compound; space group; method; ΔHf [eV per atom]
hexagonal Ti6Hg3N4; P63/mmc, no. 194; r2SCAN; -1.29